Computed values

alpha-aluminum oxide, Si substitutional on Al neighboring a Zn substitutional on Al, charge +1, spin 1/2, about C1 symmetry, nucleus: O with 3 Al at 1.84 to 1.95 Å and 1 Zn at 1.92 Å, 2.7 Å from the atom with the most spin | HSE06 | principal ¹⁷O hyperfine value (smallest in size) 3.69 MHz | principal ¹⁷O hyperfine value (middle in size) 3.85 MHz | principal ¹⁷O hyperfine value (largest in size) -78.8 MHz | core-polarization part of the isotropic ¹⁷O hyperfine coupling 22.9 MHz
HfO2 (Pca21), C on O's site next to Sc on Hf's site, charge 0, spin 1/2, on the O site with 3 Hf at a mean 2.10 Å, about C1 symmetry, nucleus: O with 1 C at 1.42 Å, 1 Sc at 2.06 Å and 1 Hf at 2.14 Å, 1.42 Å from the atom with the most spin | HSE06 (remark: this charge is never the stable one; the electron may be partly the host's own) | principal ¹⁷O hyperfine value (smallest in size) 5.84 MHz | principal ¹⁷O hyperfine value (middle in size) 7.15 MHz | principal ¹⁷O hyperfine value (largest in size) -51.8 MHz | core-polarization part of the isotropic ¹⁷O hyperfine coupling 15.1 MHz
monoclinic zirconium dioxide (P2_1/c), Co substitutional on Zr, charge 0, spin 5/2, about C1 symmetry, nucleus: O with 1 Co at 1.84 Å and 2 Zr at 2.11 to 2.18 Å, 1.84 Å from the atom with the most spin | HSE06 | principal ¹⁷O hyperfine value (smallest in size) -10.6 MHz | principal ¹⁷O hyperfine value (middle in size) -19.9 MHz | principal ¹⁷O hyperfine value (largest in size) -21.6 MHz | core-polarization part of the isotropic ¹⁷O hyperfine coupling 8.62 MHz
HZO (Pc), Ta substitutional on Hf, polar orthorhombic phase, Hf and Zr in alternate (001) planes, charge -2, spin 1/2, about C1 symmetry, nucleus: O with 2 Zr at 2.03 to 2.12 Å and 1 Ta at 2.06 Å, 2.06 Å from the atom with the most spin | HSE06 (remark: this charge is never the stable one) | principal ¹⁷O hyperfine value (smallest in size) 2.90 MHz | principal ¹⁷O hyperfine value (middle in size) 3.99 MHz | principal ¹⁷O hyperfine value (largest in size) -11.8 MHz | core-polarization part of the isotropic ¹⁷O hyperfine coupling 2.69 MHz